compound & symmetry & method & plasma frequency [eV] & Fermi-surface rms average of v$_F$ [×10⁵ m/s] & ρ$_{0λ}$ product [×10⁻¹⁶ Ω m²] & min. plasma freq. [eV] & maximum Drude plasma frequency [eV] & figure of merit ρλ along the optimal transport axis [×10⁻¹⁶ Ω m²] \\
\hline
BaAgMnCl6 & P-31c & r2SCAN+U+rVV10 & 1.34 & 2.89 & 83.7 & 1.13 & 1.69 & 55.9 \\
AgMg$_3$La$_2$ & Pmm2 & r²SCAN & 2.94 & 3.51 & 21.9 & 2.25 & 3.84 & 13.8 \\